DFT results

Compound  System  Functional  Remark  Result
low-density amorphous InGaZnO₄ (4.75 g/cm³)  In atom (neighbours O at 2.04, 2.06, 2.10 and 2.10 Å; nearest metal Zn at 3.03 Å; 4.46 Å from the defect) at an O vacancy (charge +1; the missing O was bonded to 2 In and 1 Ga; nearest metals In at 1.6 Å, Ga at 1.9 Å, Zn at 2.5 Å, In at 2.8 Å and Ga at 3.0 Å)  LAK on r2SCAN geometries  a learned potential made the glass; this form is never the stable one in HSE06  local s spin magnetization inside the PAW sphere 0.003 electrons; p-orbital spin population in the atom's PAW sphere 0.004 electrons; net spin of d character in the atom's projector augmented-wave sphere 0.001 electrons
In-Ga-Zn oxide (amorphous, 1:3:6 metal atomic ratio)  O atom (neighbours Ga at 1.86 Å (which has 4 O), Ga at 1.93 Å (3 O), Zn at 1.93 Å (4 O); 2.73 Å from the defect) at an O vacancy (charge +1; the missing O was bonded to 2 Ga and 1 Zn; nearest metals Ga at 1.7 Å, Zn at 2.6 Å, Zn at 3.1 Å, Ga at 3.2 Å and Zn at 3.5 Å)  r2SCAN  a learned potential made the glass; this form is never the stable one in HSE06  local s spin magnetization inside the PAW sphere 0.009 electrons; p-orbital spin population in the atom's PAW sphere 0.038 electrons
amorphous gallium-zinc oxide (1:1 Ga:Zn)  Ga atom (neighbours O at 1.82, 1.83, 1.86 and 1.90 Å; nearest metal Ga at 3.10 Å; 4.42 Å from the defect) at an O vacancy holding one H (charge 0; as H on metal; the missing O was bonded to 2 Ga and 1 Zn; nearest metals Ga at 1.6 Å, Ga at 1.9 Å, Zn at 2.5 Å, Zn at 3.0 Å and Zn at 3.3 Å)  r2SCAN  a learned potential made the glass; this form is never the stable one in HSE06  local s spin magnetization inside the PAW sphere 0.001 electrons; p-orbital spin population in the atom's PAW sphere 0.001 electrons; net spin of d character in the atom's projector augmented-wave sphere 0.001 electrons
amorphous indium-gallium oxide (1:5 In:Ga)  Ga atom (neighbours O at 1.83, 1.84, 1.85 and 1.87 Å; H at 2.13 Å; nearest metal Ga at 2.78 Å; 2.13 Å from the defect) at interstitial H (charge 0; as H on metal; nearest metals Ga at 2.1 Å, Ga at 2.2 Å, Ga at 2.9 Å, Ga at 2.9 Å and In at 3.1 Å)  HSE06 on r2SCAN geometries  a learned potential made the glass; the structure isn't a minimum in HSE06; this form is never the stable one in HSE06  local s spin magnetization inside the PAW sphere -0.006 electrons; p-orbital spin population in the atom's PAW sphere -0.005 electrons; net spin of d character in the atom's projector augmented-wave sphere 0.007 electrons
In-Ga-Zn oxide (amorphous, 1:4:1 metal atomic ratio)  Ga atom (neighbours O at 1.90, 1.92, 1.94 and 2.07 Å; nearest metal Ga at 2.84 Å; 1.86 Å from the defect) with the most spin in its sphere at an O vacancy (charge +1; the missing O was bonded to 3 In and 1 Ga; nearest metals Ga at 1.9 Å, In at 2.3 Å, In at 2.6 Å, In at 2.6 Å and Ga at 3.2 Å)  HSE06 on r2SCAN geometries  a learned potential made the glass; this form is never the stable one in HSE06  local s spin magnetization inside the PAW sphere 0.072 electrons; p-orbital spin population in the atom's PAW sphere 0.059 electrons; net spin of d character in the atom's projector augmented-wave sphere 0.009 electrons
amorphous In-Ga-Zn oxide (In:Ga:Zn = 2:1:3)  In atom (neighbours O at 2.06, 2.07, 2.08, 2.18 and 2.28 Å; nearest metal Ga at 3.27 Å; 4.31 Å from the defect) at an O vacancy (charge +1; the missing O was bonded to 2 In and 2 Zn; nearest metals Zn at 2.0 Å, In at 2.1 Å, In at 2.4 Å, Zn at 2.8 Å and In at 3.4 Å)  HSE06 on r2SCAN geometries  a learned potential made the glass; it may ionize in a larger cell; this form is never the stable one in HSE06  local s spin magnetization inside the PAW sphere 0.004 electrons; p-orbital spin population in the atom's PAW sphere 0.000 electrons; net spin of d character in the atom's projector augmented-wave sphere 0.000 electrons
amorphous indium-zinc oxide (1:2 In:Zn)  Zn atom (neighbours O at 1.92, 1.94, 2.06 and 2.09 Å; H at 1.94 Å; nearest metal Zn at 2.71 Å; 1.94 Å from the defect) at interstitial H (charge 0; as H on metal; nearest metals Zn at 1.8 Å, Zn at 1.8 Å, Zn at 1.9 Å, Zn at 2.8 Å and In at 3.2 Å)  HSE06 on r2SCAN geometries  a learned potential made the glass; this form is never the stable one in HSE06  local s spin magnetization inside the PAW sphere -0.005 electrons; p-orbital spin population in the atom's PAW sphere 0.000 electrons; net spin of d character in the atom's projector augmented-wave sphere 0.021 electrons
amorphous Ga-Zn oxide (Ga:Zn = 1:2)  O atom (neighbours Ga at 1.93 Å (which has 4 O), Zn at 1.98 Å (4 O), Zn at 2.12 Å (5 O), Ga at 2.18 Å (5 O); H at 2.29 Å; 2.29 Å from the defect) at interstitial H (charge 0; as H on metal; nearest metals Zn at 1.7 Å, Ga at 1.9 Å, Ga at 2.7 Å, Zn at 2.9 Å and Ga at 2.9 Å)  r2SCAN  a learned potential made the glass; the structure isn't a minimum in HSE06; this form is never the stable one in HSE06  local s spin magnetization inside the PAW sphere 0.006 electrons; p-orbital spin population in the atom's PAW sphere 0.178 electrons
In-Ga-Zn oxide (amorphous, 1:3:2 metal atomic ratio)  O atom (neighbours Ga at 1.84 Å (which has 4 O), Ga at 1.84 Å (3 O), Ga at 2.03 Å (5 O); 3.23 Å from the defect) at an O vacancy holding one H (charge 0; as H on metal; the missing O was bonded to 2 Ga and 1 Zn; nearest metals Ga at 1.6 Å, Ga at 1.9 Å, Zn at 2.2 Å, Ga at 3.2 Å and Ga at 3.3 Å)  HSE06 on r2SCAN geometries  a learned potential made the glass; this form is never the stable one in HSE06  local s spin magnetization inside the PAW sphere 0.006 electrons; p-orbital spin population in the atom's PAW sphere 0.043 electrons
In-Ga-Zn oxide (amorphous, 3:1:1 metal atomic ratio)  In atom (neighbours O at 2.12, 2.12, 2.13, 2.19 and 2.27 Å; nearest metal In at 3.10 Å; 4.94 Å from the defect) at an O vacancy (charge +1; the missing O was bonded to 2 In, 1 Ga and 1 Zn; nearest metals Ga at 1.9 Å, In at 2.4 Å, In at 2.5 Å, Zn at 2.5 Å and In at 3.6 Å)  r2SCAN  a learned potential made the glass; it may ionize in a larger cell; this form is never the stable one in HSE06  local s spin magnetization inside the PAW sphere 0.009 electrons; p-orbital spin population in the atom's PAW sphere 0.002 electrons; net spin of d character in the atom's projector augmented-wave sphere 0.000 electrons
amorphous In-Ga-Zn oxide (In:Ga:Zn = 2:1:2)  Zn atom (neighbours O at 1.98, 2.01, 2.06 and 2.11 Å; nearest metal In at 2.97 Å; 2.02 Å from the defect) at an O vacancy (charge +1; the missing O was bonded to 2 Ga and 1 Zn; nearest metals Ga at 1.7 Å, Zn at 2.0 Å, Ga at 2.3 Å, Zn at 3.0 Å and In at 3.1 Å)  LAK on r2SCAN geometries  a learned potential made the glass; it may ionize in a larger cell; this form is never the stable one in HSE06  local s spin magnetization inside the PAW sphere 0.004 electrons; p-orbital spin population in the atom's PAW sphere 0.010 electrons; net spin of d character in the atom's projector augmented-wave sphere 0.012 electrons
In-Ga-Zn oxide (amorphous, 3:1:2 metal atomic ratio)  O atom (neighbours Zn at 1.83 Å (which has 3 O), In at 2.07 Å (6 O), In at 2.08 Å (5 O); 2.52 Å from the defect) at an O vacancy holding two H (charge +1; as two H on metals; the missing O was bonded to 2 In, 1 Ga and 1 Zn; nearest metals In at 2.1 Å, In at 2.1 Å, Ga at 2.3 Å, Zn at 2.8 Å and Ga at 3.3 Å)  HSE06 on r2SCAN geometries  a learned potential made the glass; this form is never the stable one in HSE06  local s spin magnetization inside the PAW sphere 0.003 electrons; p-orbital spin population in the atom's PAW sphere 0.123 electrons
amorphous In-Ga-Zn oxide (In:Ga:Zn = 1:2:1)  Zn atom (neighbours O at 1.89, 2.01, 2.02, 2.07 and 2.41 Å; nearest metal Zn at 2.72 Å; 4.25 Å from the defect) at an O vacancy (charge +1; the missing O was bonded to 2 Ga and 1 Zn; nearest metals Ga at 1.6 Å, Zn at 2.6 Å, Ga at 2.7 Å, Ga at 2.9 Å and Ga at 3.1 Å)  LAK on r2SCAN geometries  a learned potential made the glass; this form is never the stable one in HSE06  local s spin magnetization inside the PAW sphere 0.002 electrons; p-orbital spin population in the atom's PAW sphere 0.001 electrons; net spin of d character in the atom's projector augmented-wave sphere 0.001 electrons
amorphous indium-zinc oxide (1:3 In:Zn)  Zn atom (neighbours O at 1.94, 1.95, 2.03 and 2.04 Å; H at 1.85 Å; nearest metal In at 2.85 Å; 1.85 Å from the defect) at interstitial H (charge 0; as H on metal; nearest metals Zn at 1.8 Å, Zn at 2.0 Å, In at 2.3 Å, In at 3.0 Å and Zn at 3.1 Å)  LAK on r2SCAN geometries  a learned potential made the glass; the structure isn't a minimum in HSE06; this form is never the stable one in HSE06  local s spin magnetization inside the PAW sphere -0.010 electrons; p-orbital spin population in the atom's PAW sphere -0.006 electrons; net spin of d character in the atom's projector augmented-wave sphere 0.053 electrons
amorphous In-Zn oxide (In:Zn = 1:1)  In atom (neighbours O at 2.15, 2.15, 2.20, 2.21, 2.28 and 2.32 Å; nearest metal Zn at 3.11 Å; 3.64 Å from the defect) at interstitial H (charge 0; as H on metal; nearest metals Zn at 1.7 Å, In at 2.1 Å, Zn at 2.4 Å, Zn at 2.9 Å and In at 3.0 Å)  r2SCAN  a learned potential made the glass; the structure isn't a minimum in HSE06; this form is never the stable one in HSE06  local s spin magnetization inside the PAW sphere -0.001 electrons; p-orbital spin population in the atom's PAW sphere -0.001 electrons; net spin of d character in the atom's projector augmented-wave sphere 0.000 electrons
amorphous gallium-zinc oxide (1:5 Ga:Zn)  O atom (neighbours Ga at 1.86 Å (which has 4 O), Zn at 1.95 Å (3 O), Zn at 2.00 Å (4 O), Zn at 2.02 Å (4 O); 3.37 Å from the defect) at an O vacancy (charge +1; the missing O was bonded to 4 Zn; nearest metals Zn at 1.8 Å, Zn at 1.9 Å, Zn at 2.4 Å, Zn at 3.0 Å and Zn at 3.1 Å)  LAK on r2SCAN geometries  a learned potential made the glass; this form is never the stable one in HSE06  local s spin magnetization inside the PAW sphere 0.004 electrons; p-orbital spin population in the atom's PAW sphere 0.038 electrons
In-Ga-Zn oxide (amorphous, 1:1:2 metal atomic ratio)  Ga atom (neighbours O at 1.81, 1.85 and 1.85 Å; nearest metal Ga at 3.06 Å; 1.88 Å from the defect) with the most spin in its sphere at an O vacancy (charge +1; the missing O was bonded to 2 Ga and 1 Zn; nearest metals Ga at 1.9 Å, Zn at 2.6 Å, Ga at 2.9 Å, Zn at 3.1 Å and Zn at 3.2 Å)  LAK on r2SCAN geometries  a learned potential made the glass; this form is never the stable one in HSE06  local s spin magnetization inside the PAW sphere 0.106 electrons; p-orbital spin population in the atom's PAW sphere 0.107 electrons; net spin of d character in the atom's projector augmented-wave sphere 0.003 electrons
amorphous In-Ga oxide (In:Ga = 3:1)  In atom (neighbours O at 2.13, 2.15, 2.16, 2.16, 2.17 and 2.60 Å; nearest metal Ga at 2.97 Å; 4.24 Å from the defect) at an O vacancy (charge +1; the missing O was bonded to 2 In and 1 Ga; nearest metals Ga at 1.8 Å, In at 2.1 Å, In at 2.7 Å, In at 2.9 Å and In at 3.7 Å)  LAK on r2SCAN geometries  a learned potential made the glass; this form is never the stable one in HSE06  local s spin magnetization inside the PAW sphere 0.002 electrons; p-orbital spin population in the atom's PAW sphere 0.000 electrons; net spin of d character in the atom's projector augmented-wave sphere 0.001 electrons
In-Ga-Zn oxide (amorphous, 2:3:1 metal atomic ratio)  Ga atom (neighbours O at 1.84, 1.87, 1.88 and 1.88 Å; nearest metal Ga at 3.23 Å; 4.31 Å from the defect) at an O vacancy holding one H (charge 0; as H on metal; the missing O was bonded to 2 In and 2 Ga; nearest metals In at 1.7 Å, Zn at 1.8 Å, Ga at 2.2 Å, Ga at 3.2 Å and Ga at 3.6 Å)  LAK on r2SCAN geometries  a learned potential made the glass; it may ionize in a larger cell; this form is never the stable one in HSE06  local s spin magnetization inside the PAW sphere 0.005 electrons; p-orbital spin population in the atom's PAW sphere 0.004 electrons; net spin of d character in the atom's projector augmented-wave sphere 0.001 electrons
amorphous gallium-zinc oxide (2:1 Ga:Zn)  Zn atom (neighbours O at 1.91, 1.95, 2.05 and 2.09 Å; nearest metal Ga at 2.85 Å; 5.24 Å from the defect) at an O vacancy holding one H (charge 0; as H on metal; the missing O was bonded to 2 Ga and 1 Zn; nearest metals Ga at 1.7 Å, Ga at 2.1 Å, Zn at 2.2 Å, Ga at 3.1 Å and Ga at 3.3 Å)  r2SCAN  a learned potential made the glass; it may ionize in a larger cell; this form is never the stable one in HSE06  local s spin magnetization inside the PAW sphere 0.004 electrons; p-orbital spin population in the atom's PAW sphere 0.003 electrons; net spin of d character in the atom's projector augmented-wave sphere 0.002 electrons
amorphous indium-gallium oxide (1:1 In:Ga)  O atom (neighbours Ga at 1.87 Å (which has 3 O), Ga at 1.94 Å (5 O), In at 2.27 Å (5 O); 3.38 Å from the defect) at an O vacancy (charge +1; the missing O was bonded to 1 In and 2 Ga; nearest metals Ga at 1.9 Å, Ga at 2.0 Å, In at 2.5 Å, In at 2.9 Å and Ga at 3.2 Å)  r2SCAN  a learned potential made the glass; it may ionize in a larger cell; this form is never the stable one in HSE06  local s spin magnetization inside the PAW sphere 0.004 electrons; p-orbital spin population in the atom's PAW sphere 0.059 electrons
In-Ga-Zn oxide (amorphous, 4:1:1 metal atomic ratio)  In atom (neighbours O at 2.11, 2.11, 2.12, 2.14 and 2.22 Å; nearest metal In at 3.25 Å; 2.69 Å from the defect) at interstitial H (charge 0; as H on metal; nearest metals Zn at 1.7 Å, In at 2.5 Å, In at 2.7 Å, Zn at 2.9 Å and In at 3.1 Å)  r2SCAN  a learned potential made the glass; the structure isn't a minimum in HSE06; this form is never the stable one in HSE06  local s spin magnetization inside the PAW sphere -0.003 electrons; p-orbital spin population in the atom's PAW sphere -0.003 electrons; net spin of d character in the atom's projector augmented-wave sphere -0.001 electrons